Q: What does LAK ΔSCF on r²SCAN geometries give for a Zr atom (bonded to 7 O at 2.05 to 2.49 Å; 2.3 Å from the defect's centre; 3.0 Å into the orthorhombic Hf0.5Zr0.5O2 from the electrode's outer plane that the polarization points towards) at an O vacancy (2.1 Å into the orthorhombic Hf0.5Zr0.5O2 from the electrode's outer plane that the polarization points towards) in a stack of orthorhombic Hf<sub>0.5</sub>Zr<sub>0.5</sub>O<sub>2</sub> film between (001)-oriented tungsten electrodes, with 6.0 extra oxygen atoms per square nanometer (remark: atoms' shifts narrowly missed their lab check; one small model of the interface; the stack has a lower, rebuilt form; without the defect, a final state screened by an electron from the metal, up to 1 eV under the poorly screened one; a final state screened by an electron from the metal, up to 1 eV under the poorly screened one)?
A: The Zr 3d binding energy shift with respect to the same atom without the defect is 0.31 eV.

Q: What does PBEsol ΔSCF on r²SCAN geometries give for an Y dopant on a Hf site next to a C dopant on an O site (Y<sub>Hf</sub>–C<sub>O</sub>) in HZO in Pc (polar orthorhombic phase, Hf and Zr in alternate (001) planes, charge +1, on the O site with 2 Zr at 2.04 to 2.16 Å and 1 Hf at 2.13 Å, atom: Zr with 6 O at 2.03 to 2.28 Å and 1 C at 2.12 Å, 2.1 Å from the defect) (remark: such values missed their lab check, which had only other elements)?
A: The ΔBE(Zr 3d) vs. defect-free bulk is -0.90 eV.

Task: estimate the r²SCAN ΔSCF on HSE06 geometries result for a Zr atom (bonded to 1 F at 2.13 Å and 6 O at 2.13 to 2.34 Å; bonded to the added F; 1.6 Å into the orthorhombic Hf0.5Zr0.5O2 from the interface) at an O vacancy with added F (charge 0; spin moment 1 μB; 0.7 Å into the orthorhombic Hf0.5Zr0.5O2 from the interface) in a stack of layer of (100)-oriented o-Hf<sub>0.5</sub>Zr<sub>0.5</sub>O<sub>2</sub> with an amorphous SiO<sub>2</sub> underlayer (remark: atoms' shifts narrowly missed their lab check; one small model of the interface; the alloy is an ordered stand-in; the mean of any spin-split line).
Answer: Zr 3d binding energy shift with respect to the same atom without the defect -1.22 eV

Q: What does PBEsol ΔSCF on r²SCAN geometries give for F on O's site next to Zr on Hf's site in monoclinic HfO2 in P21/c (charge -1, on the O site with 3 Hf at 2.04 to 2.14 Å, atom: Zr with 6 O at 2.10 to 2.30 Å and 1 F at 2.26 Å, part of the defect) (remark: such values missed their lab check, which had only other elements; less sure, as charge may have moved towards the hole)?
A: The Zr 3d XPS chemical shift vs. Zr on the Hf site (q = 0) is -2.00 eV.